Zn-site C in zinc-blende SZn was studied in r²SCAN with HSE06 band edges (remark: a charge may not be stable), where its lowest thermodynamically stable charge state equals -2 e. Within DD-PBE0, interstitial H in amorphous In2O3 (in cells of 150 atoms) (150-atom sample no. 1, Fermi level at the conduction band minimum, against ½H2) (remark: a learned potential made the glass; not checked against measurements; includes a lasting rearrangement of the glass) is found to have a formation energy at the energetically preferred site for a hydroxyl beside a pair of trapped electrons, net charge -1 of -0.20 eV. Interstitial Pt (Ptᵢ) diffusion in B₂Ti [P6/mmm, hexagonal] was studied in RPBE on r²SCAN geometries (remark: not checked against measurements), where its migration barrier within the (001) plane equals 2.27 eV, its migration energy for three-dimensional diffusion equals 3.10 eV, its energy cost of the true interstitial over the most stable form, where it replaces a host atom on its site equals 1.81 eV and its diffusion barrier between interstitial sites, excluding paths that rest on a host atom's site equals 0.46 eV. Within r²SCAN + Landauer transport, the symmetric tilt grain boundary in hcp Hf with tilt axis [11̄00] and grain boundary plane (224̄3) (remark: this method missed its lab check) is found to have a specific resistance of 2.67 fΩ m², an average probability of electron reflection of 58.2 % and a specific Landauer conductance (per unit area) of 0.2178 ×10¹⁵ S/m².